Simulation summary

| compound | symmetry | system | measured | method | result |
|---|---|---|---|---|---|
| AlBeBaI7 | P1 | - | - | r²SCAN+rVV10 | calculated bandgap 3.19 eV |
| AuCuK2I4 | Fmm2 | compare: mixture | - | LDA against the same mixture | formation energy with respect to competing phases (LDA) 84 meV per atom |
| NbGeSb | P4/nmm | - | - | PBEsol | ρ(300 K) 35.1 micro-ohm cm |
| rock-salt titanium carbide | Fm-3m | - | resistivity 52 μΩ cm | r2SCAN | ρ(300 K) 11.7 micro-ohm cm |
| Mg2Li4CS2 | P-3m1 | - | - | an independent-particle absorption spectrum (r²SCAN+rVV10, shifted to HSE06's gap) | optical birefringence at 589 nm 0.151; real refractive index (589 nm) 2.45; calculated offset of the absorption edge above E_g 0.72 eV |
| Bi2GeTe4 | P-3m1 | - | - | r²SCAN+rVV10 | net magnetization 0.00 μB per atom |
| Be2Mg2As3 | R-3m | - | - | r2SCAN | r2SCAN resistivity of a square wire of width 8 nm at 300 K 61.1 micro-ohm cm |
| ThCrKS4 | I4mm | - | - | r²SCAN+rVV10, averaged at 300 K | average effective mass of holes 0.65 m₀ |